[HSE06] Os3As2 in P-3m1, +3% shear strain between [0001] and [11-20] (remark: without LO-TO splitting): top zone-centre optical mode = 293 cm-1